crystal & case & theory & surface energy [J/m²] \\
\hline
theta-Ga$_{2}$Cu & (001) slab, 5.8 Å film & PET-OMat-S (machine-learned potential) & 0.8 \\